DFT results

Q: What does CCSD(T)//ωB97X-D3(BJ) give for the gas-phase dissociative electron attachment e⁻ + Me2C=CH2 → CH3C(CH)CH3⁻ + H (parent molecule: isobutene) (remark: not checked against measurements)?
A: The thermochemical threshold Eth(0 K) is 4.02 eV.

Q: What does B2GP-PLYP-D3(BJ)//ωB97X-D3(BJ) give for the gas-phase dissociative electron attachment e⁻ + AlCl3(thf) → AlCl2(thf)⁻ (as loosely held pieces) + Cl (thf: tetrahydrofuran) (remark: not checked against measurements)?
A: The thermochemical threshold Eth(0 K) is 3.97 eV.

Q: What does ωB97M-V//ωB97X-D3(BJ) give for the gas-phase dissociative electron attachment e⁻ + AuMe(C2H4) → Au(C2H4) + CH3⁻ (remark: not checked against measurements)?
A: The thermochemical threshold Eth(0 K) is 3.24 eV.

Task: estimate the CCSD(T)//ωB97X-D3(BJ) result for the gas-phase dissociative ionization e⁻ + WHF5 → WF5⁺ + H + 2 e⁻ (remark: not checked against measurements).
Answer: thermochemical threshold Eth(0 K) 11.10 eV